{"compound": "CrMnAs2", "space_group": "Pmn21", "method": "GGA-PBEsol", "cell volume per atom [Å³/atom]": 13.8}